orthorhombic In-Au-Sn compound InAuSn₈ [C222] by DFT (PBE) → mean In–neighbor distance (8 nearest neighbors) 3.115 Å